Simulation summary

According to r²SCAN on r²SCAN+rVV10 geometries, a P atom (bonded to 3 Cl, and to Cu of the surface) of intact adsorbed PCl3 on bare (111)-oriented copper surface (surface coverage 1.14 nm⁻²) (remark: at best metastable, as a reacted form is lower) has a Q_Bader of P (ground state) of 1.48 e, a Q_Bader of P (final state, incl. core-hole charge) of 0.61 e and a number of electrons gained by the adsorbate on core-hole formation from Bader analysis, which overestimates the charge transfer of 1.04.
At the r²SCAN-D4//rev-vdW-DF2 level, gaseous Ti2(C6H15NSi)2(NMe2)4 in the saturated vapor over solid Ti2(C6H15NSi)2(NMe2)4 (C6H15NSi has SMILES CC(C)(C)[Si](C)(C)[N-2]) (P21/c phase, molecular solid, 2 formula units in each primitive cell) (remark: the same calculation in rev-vdW-DF2 missed its lab check on differences between like compounds; melting and decomposition are ignored; this method overstates metal-organics' vapor pressures, on average over tenfold) shows a vapour-phase mole fraction at the temperature where the vapour pressure reaches 1 Torr of 1.
According to DD-PBE0 on HSE06 geometries, a Cr atom occupying an In lattice site in bixbyite In₂O₃ (Ia3̄, no. 206) (charge +1, spin 1, on the In site with 6 O at a mean 2.19 Å, about C2 symmetry, nucleus: In with 6 O at 2.12 to 2.32 Å, 3.37 Å from the atom with the most spin, mean of 2 alike) has an e²Qq/h of ¹¹⁵In of -100 MHz and a net unpaired spin inside the atomic Voronoi polyhedron of 0.003 electrons.
At the HSE06 + Boltzmann transport with a constant relaxation time level, LaNiGa₂ (Cmmm, no. 65) (r2SCAN-relaxed structure, a < c < b) (remark: the same calculation in r2SCAN missed its lab check on Hall coefficients for a constant mean free path; so anisotropic that a polycrystal's value can lie far from the mean) shows an ordinary low-field Hall coefficient RH for B ∥ a at 295 K (negative for electrons) of 1.22 ×10⁻¹⁰ m³/C, a normal Hall coefficient at 295 K (low field along b, negative for n-type conduction) of 0.743 ×10⁻¹⁰ m³/C, an ordinary part of the weak-field Hall coefficient at 295 K for H//c (RH < 0 if electron-like) of 3.35 ×10⁻¹⁰ m³/C and an ordinary Hall coefficient R0 in the weak-field limit at 295 K, averaged over directions (negative for electron-like carriers) of 1.77 ×10⁻¹⁰ m³/C.